We ran rMS-RPBEl on Pt₃Pd [I4/mmm, #139] (-1.5% equibiaxial strain in (001)) and found that its mean atomic volume is 14.7 Å^3/atom. When AgMnCdAlO₄ [I4̄, #82] is calculated with HSE, the formation enthalpy is -1.71 eV atom⁻¹. When BaPb3O4 [I4mm] (-0.75% uniaxial strain along [100]) is calculated with r²SCAN, the low-frequency dielectric constant is 15.7. We ran HSE on HfAuCu₄ [F4̄3m, #216] (-1% equibiaxial strain in (001)) and found that its density of states N(E) averaged over approximately EF ± 0.2 eV is 0.389 states/eV per atom, its E(ε) − E(0) is 2.318 meV atom⁻¹ and its average in-plane normal stress (+ tensile, − compressive) is -2.722 GPa. We ran HSEsol on Hf₂TiS₃Se₃ [R3, #146] and found that its calculated electronic band gap is 0.89 eV. We ran SevenNet-l3i5 (machine-learned potential) on PtAg₅ [Cmmm, #65] and found that its mean atomic volume is 17.6 Å^3/atom. We ran PET-OMat-S (machine-learned potential) on IrPt₃Rh₄ [R3̄m, #166] (remark: without LO-TO splitting) and found that its highest Γ-point phonon frequency is 221 1/cm. We ran r²SCAN on ScPt₂Zn [I4/mmm, #139] (-1.5% uniaxial deformation along [100]) (remark: without LO-TO splitting) and found that its highest Γ-point phonon frequency is 272 1/cm. When ordered Ga₀.₇₅Al₀.₂₅P₀.₅As₀.₅ [Pmm2, #25] (at 0.5 gigapascals) is calculated with r²SCAN, the calculated minimum vertical band gap is 1.724 eV. We ran GGA-PBEsol on NdTeF [Cmme] and found that its largest local spin magnetic moment μ_spin is 3.018 μ_B. We ran r²SCAN on Ge₄RuP₄ [P1, #1] (remark: without LO-TO splitting) and found that its highest Γ-point phonon frequency is 419 1/cm. When Rh2PtNiAl4 [R-3m] (+1.5% shear strain between [1-100] and [0001]) is calculated with r²SCAN (remark: without LO-TO splitting), the highest Γ-point phonon frequency is 339 1/cm.